First-principles data

chalcostibite CuSbS2, at 4.5 GPa
functional: DFT (r2SCAN)
CBM effective mass: 1.10 m₀

ordered Zr0.75Hf0.25O2 in Pmm2
functional: DFT (r2SCAN)
remark: doubtful
hole effective mass (harmonic mean over directions): 1.607 m₀

CdAu3Mn in P2_1/m
functional: hybrid DFT (HSE06)
cell volume per atom: 17.9 Å³/atom

ordered ZnSn0.5Ge0.5N2 in Pmn2_1, biaxially strained by +1.5% in the (010) plane
functional: DD-r²SCANH
theoretical band gap: 1.84 eV